DFT results

DD-r2SCANH gives Bi substituting for S (site 3 of 4) in RbNbS3 in Cm (1 in 18) a calculated ε(lowest unoccupied) − ε(highest occupied) of 1.314 eV, a net spin magnetisation per cell of 1 Bohr magnetons and a maximum local spin moment of 0.371 Bohr magnetons.
HSE06 gives a C atom occupying a S lattice site (3-fold site) in chalcostibite copper antimony disulfide in Pnma (12.5% C-doped) a calculated ε(lowest unoccupied) − ε(highest occupied) of 0.000 eV.
r²SCAN gives a Sn atom occupying a vanadium lattice site in NiVO$_{4}$ in Imma (1/6 substitution) a calculated ε(lowest unoccupied) − ε(highest occupied) of 0.000 eV.
DD-RSH-CAM predicts that an As atom occupying an O lattice site (site 1 of 3) in dicalcium aluminate in Ima2 (5% As-doped) has a calculated ε(lowest unoccupied) − ε(highest occupied) of 3.083 eV, a net spin magnetisation per cell of 1 Bohr magnetons and a maximum local spin moment of 0.426 Bohr magnetons.
PBEsol predicts that a Pd atom occupying a Pt lattice site (6-fold site) in platinum triiodide in C2/c (1/8 substitution) has a calculated ε(lowest unoccupied) − ε(highest occupied) of 0.155 eV.
r²SCAN gives a neutral Cd vacancy (site 4 of 5) in Cd$_{5}$ZnS$_{4}$Te$_{2}$ in P3m1 (36-atom supercell) a calculated ε(lowest unoccupied) − ε(highest occupied) of 0.000 eV.
BEEF-vdW predicts that Pt substituting for Au in AuCuIn2Te4 in I-4 (1 in 5) has a calculated ε(lowest unoccupied) − ε(highest occupied) of 0.000 eV.
AK13 predicts that P substituting for O (site 2 of 2) in Li2MnTeO6 in R3 (8.33% P) has a calculated ε(lowest unoccupied) − ε(highest occupied) of 0.000 eV.
HSE06 gives a Pd atom occupying a Cu lattice site in SrCuBi in P6$_{3}$/mmc (1/8 substitution) a calculated ε(lowest unoccupied) − ε(highest occupied) of 0.000 eV.
PBEsol predicts that a neutral S antisite on the Se site (next to 4 Hg) in Hg$_{3}$Zn$_{3}$S$_{4}$Se$_{2}$ in Pmm2 (24-atom supercell) has a calculated ε(lowest unoccupied) − ε(highest occupied) of 0.097 eV.
PBEsol predicts that P substituting for Te (next to 3 Hg and 1 Mg) in MgHg2STe2 in Cm (1 in 12) has a calculated ε(lowest unoccupied) − ε(highest occupied) of 0.000 eV.
PBEsol gives Sn6SSeTe4 in P-3m1, No. 164 a calculated ε(lowest unoccupied) − ε(highest occupied) of 0.029 eV.
LDA gives In$_{2}$GaAlAs$_{4}$ in P3m1 a calculated ε(lowest unoccupied) − ε(highest occupied) of 0.000 eV.
HSE06 gives a Sb atom occupying a Te lattice site (site 4 of 4) in MgCd$_{2}$SeTe$_{2}$ in P3m1 (1/12 substitution) a calculated ε(lowest unoccupied) − ε(highest occupied) of 0.000 eV.
HSE06 predicts that a Bi atom occupying a Zr lattice site in ZrPdSi in Pnma (12.5% Bi-doped) has a calculated ε(lowest unoccupied) − ε(highest occupied) of 0.000 eV.
PBEsol gives a vanadium atom occupying a Ta lattice site in a sheet of tantalum ditelluride (1/12 substitution) (remark: doubtful: the moment doesn't fit the electron count, so bands are partly filled on this k-mesh) a calculated ε(lowest unoccupied) − ε(highest occupied) of 0.000 eV.
r²SCAN gives Cu$_{2}$ZnGeTe$_{4}$ in I-4 a calculated ε(lowest unoccupied) − ε(highest occupied) of 0.044 eV.
mBEEF gives LaPtSb in P63/mmc a calculated ε(lowest unoccupied) − ε(highest occupied) of 0.000 eV.
DD-PBE0 gives a neutral Sr(Y) center (6-fold site) in SrCaY4S8 in R3m (calculated in a cell of 28 atoms) a calculated ε(lowest unoccupied) − ε(highest occupied) of 0.000 eV, a net spin magnetisation per cell of 1 Bohr magnetons and a maximum local spin moment of 0.140 Bohr magnetons.
GFN1-xTB (tight binding) predicts that C substituting for Si in Ge5Si in P2/m (1 in 8) has a calculated ε(lowest unoccupied) − ε(highest occupied) of 0.148 eV.
PBEsol predicts that a neutral O vacancy (site 1 of 4) in cobalt(II) pyrophosphate in P2$_{1}$/c (44-atom supercell) (remark: not the ground state) has a calculated ε(lowest unoccupied) − ε(highest occupied) of 0.100 eV.
r²SCAN predicts that Se substituting for Sb (site 2 of 3) in Ga6P2AsSb3 in P3m1 (1 in 9) has a calculated ε(lowest unoccupied) − ε(highest occupied) of 0.000 eV.
HSE06 predicts that a neutral H interstitial in MgZn6O7 in R3m (42-atom cell) has a calculated ε(lowest unoccupied) − ε(highest occupied) of 0.000 eV.
r2SCAN+D4 predicts that a Cu atom occupying a Zn lattice site (site 1 of 2) in ordered Cd$_{0.4}$Zn$_{0.6}$O in Imm2 (1/9 substitution) has a calculated ε(lowest unoccupied) − ε(highest occupied) of 0.027 eV.
vdW-DF-C09 predicts that a neutral Al antisite on the As site (site 3 of 5) in In$_{4}$Al$_{4}$As$_{5}$Sb$_{3}$ in Cm (32-atom supercell) has a calculated ε(lowest unoccupied) − ε(highest occupied) of 0.000 eV.
PBEsol+D3(BJ) predicts that neutral interstitial Se in Sn$_{4}$GeSSe$_{9}$ in P1 (30-atom supercell) has a calculated ε(lowest unoccupied) − ε(highest occupied) of 0.000 eV.
PBEsol gives an Al atom occupying a Sn lattice site in Cu$_{2}$HgSnS$_{4}$ in I-42m (1/4 substitution) a calculated ε(lowest unoccupied) − ε(highest occupied) of 0.000 eV.
HLE16 gives a neutral O vacancy (next to 1 Ga) in Sr4RuGaO8 in Cmmm (28-atom cell) (remark: not the ground state) a calculated ε(lowest unoccupied) − ε(highest occupied) of 0.039 eV.
WC gives a neutral Cr interstitial in AgCrTiS4 in P2/m (28-atom cell) (remark: doubtful: the moment doesn't fit the electron count, so bands are partly filled on this k-mesh) a calculated ε(lowest unoccupied) − ε(highest occupied) of 0.000 eV.
r2SCAN+rVV10 gives ordered Sn$_{0.4375}$Si$_{0.5625}$ in Pmm2 a calculated ε(lowest unoccupied) − ε(highest occupied) of 0.000 eV.
TM predicts that a Ga atom occupying an In lattice site (next to 2 N and 2 P) in In$_{3}$NP$_{2}$ in I-4m2 (1/15 substitution) has a calculated ε(lowest unoccupied) − ε(highest occupied) of 0.000 eV.
r2SCAN+rVV10 gives In4P2AsSb in P-4m2 a calculated ε(lowest unoccupied) − ε(highest occupied) of 0.193 eV.